Computed values

- trigonal Co-Ag-Al compound CoAg₂Al (#156), nonmagnetic calculation: DFT-r2SCAN (remark: doubtful: it includes the strain energy of another functional's geometry) energy relative to the ferromagnetic start 321.9 meV per Co atom